First-principles data

## Ni3SiGe3 (Cm)
DFT (LDA) results
remark: doubtful: it includes the strain energy of another functional's geometry
energy of mixing from Ni3Si4 and Ni3Ge4 in the R-3m structure: 1.197 meV/atom

## Ni<sub>3</sub>Si<sub>2</sub>Ge<sub>2</sub> (Cm)
MS-PBEl results
remark: doubtful: it includes the strain energy of another functional's geometry
energy of mixing from Ni3Si4 and Ni3Ge4 in the R-3m structure: 22.66 meV/atom